Calculated properties

DD-RSH-CAM with spin-orbit coupling run on HgAl2SiAs4 (#121) finished: theoretical band gap = 1.90 eV
r²SCAN run on ZrTiCN (#160) finished: density = 6.11 g/cm³, energy above competing phases = 69 meV/atom, cohesive energy = 7.15 eV/atom, states at Fermi level = 0.30 per eV per atom
HSE run on InAl3P4 (#121) finished: volume = 21.7 Å³ per atom
HSE run on AlGeSi3Te (R-3m) finished: complexity factor of the electrons in HSE06 = 9.7, electron mass in HSE06, in the lightest direction = 0.29 mₑ, electron mass in HSE06, in the heaviest direction = 2.51 mₑ, least vertical distance from the electrons' band to the next, near its edge, in HSE06 = 0.04 eV, assured complexity factor of the electrons in HSE06 = 9.7, assured density-of-states mass of the electrons in HSE06 = 1.86 mₑ
r²SCAN run on Cu3In9Se14 (#1), temperature: 300 finished: lattice thermal conductivity along c at 300 K by the Boltzmann equation in r2SCAN = 0.75 W/(m K)
r²SCAN, with independent particles run on LuHfCN (#123) finished: film's extinction coefficient k at 193 nm = 1.41, film's refractive index n at 193 nm = 2.16
HSE run on OsSi2 (#64) finished: theoretical least direct gap = 1.56 eV
GGA-PBEsol run on LiTi4N5 (I4/m) finished: net magnetic moment = 0.00 μB per atom